Calculated properties

[r2SCAN-D4//ωB97X-D3(BJ)] gaseous BCl2(NEtMe), name: dichloro(ethylmethylamino)borane (remark: this method's mean absolute error is over its lab check's limit): vertical ionization energy = 9.09 eV
[B2GP-PLYP-D3(BJ)//ωB97X-D3(BJ)] gaseous MoCp(OH)2, name: (cyclopentadienyl)dihydroxomolybdenum (remark: not checked against measurements; a ground state's spin is unsure): vertical ionization energy = 6.32 eV, adiabatic ionization energy = 6.08 eV, vertical electron affinity = 0.20 eV, adiabatic electron affinity = 0.86 eV
[ωB97M-V//ωB97X-D3(BJ)] gaseous BMeCl2, name: dichloro(methyl)borane: vertical ionization energy = 11.50 eV, adiabatic ionization energy = 10.89 eV
[CCSD(T)//ωB97X-D3(BJ)] gaseous Zr(NH2), name: amidozirconium (remark: not checked against measurements; a ground state's spin is unsure): vertical ionization energy = 6.24 eV, adiabatic ionization energy = 6.23 eV, adiabatic electron affinity = 0.45 eV
[B2GP-PLYP-D3(BJ)//ωB97X-D3(BJ)] gaseous LaH, name: lanthanum monohydride (remark: not checked against measurements; not a one-electron transition, so may not be a spectrum's first strong band): vertical ionization energy = 5.58 eV
[PBE0-D3(BJ)//ωB97X-D3(BJ)] gaseous RuI(CO), name: carbonyliodoruthenium (remark: not checked against measurements; a ground state's spin is unsure): vertical ionization energy = 8.49 eV, adiabatic ionization energy = 8.10 eV, adiabatic electron affinity = 2.60 eV
[ωB97M-V//ωB97X-D3(BJ)] gaseous SnMe3(SMe), name: (methanethiolato)trimethyltin (remark: not checked against measurements): vertical ionization energy = 8.39 eV, adiabatic ionization energy = 8.06 eV
[CCSD(T)//ωB97X-D3(BJ)] gaseous SnMeCl, name: chloro(methyl)tin (remark: not checked against measurements): vertical ionization energy = 8.89 eV, adiabatic ionization energy = 8.61 eV, vertical electron affinity = 1.03 eV, adiabatic electron affinity = 1.19 eV, anion vertical detachment energy = 1.29 eV